Computed values

Task: estimate the r2SCAN meta-GGA result for VMoFe$_{2}$As$_{4}$ [Pm, No. 6].
Answer: mean distance between the vanadium site and the 6 closest atoms 2.517 angstrom

Task: estimate the rVV10 result for VSnSe$_{2}$Te$_{2}$ [P2/m, No. 10] (remark: not the ground state).
Answer: mean distance between the vanadium site and the 6 closest atoms 2.610 angstrom

Q: What does r²SCAN+D3(BJ) give for ordered VSe$_{0.25}$S$_{0.75}$Te [Cm, No. 8]?
A: The mean distance between the vanadium site and the 6 closest atoms is 2.556 angstrom.

Q: What does r2SCAN meta-GGA give for Rh3VAs4 [Pm]?
A: The mean distance between the vanadium site and the 6 closest atoms is 2.542 angstrom.